Simulation summary

1. GdScO3 in P2_1/m, no. 11, (010) slab, 7.7 Å film: rigid-ion Morse (force field) surface energy σ 1.2 J/m2
2. Li8Te3SeO16 in P2: DFT (PBEsol) density 4.315 g cm⁻³, average nearest-neighbor distance 1.892 Å, length of lattice vector a 6.019 Å, unit cell dimension b 6.004 Å, c 8.235 Å, interaxial angle β in the conventional cell 90.53 degrees
3. SrV3O7 in Pmmn, no. 59, gold atom occupying a vanadium lattice site (10-fold site), 16.7% Au: r2SCAN meta-GGA length of lattice vector a 5.292 Å, unit cell dimension b 10.28 Å, c 5.717 Å, mean shortest interatomic distance from the doping site 1.870 Å, relative change in volume per atom 3.979 %
4. CdHg3S2Te2 in Amm2, neutral S vacancy, 32-atom cell, from the pure elements: SevenNet-0 (machine-learned potential) E_form 0.8 eV
5. ScPtIn2 in I4/mmm, no. 139, (100) slab, 11.2 Å film: DFT (PBEsol) surface energy σ 1.0 J/m2
6. AlSbSe4 in C2/m, no. 12: rVV10 (remark: doubtful: it relaxed to a cell whose proportions differ from the given one's by over 8%) N(E) within ~0.4 eV of EF 0.498 states/eV per atom
7. LaZrPd2Sb2 in P-3m1: HSE06 hybrid DFT (remark: doubtful: it includes the strain energy of another functional's geometry) ΔHf -1.2 eV atom⁻¹
8. Ag8Zn2Ga, (001)-oriented film, about 12 Å thick (on the ordered crystal's own axes), with Li for the outermost Ag: DFT-LDA work function φ 3.5 eV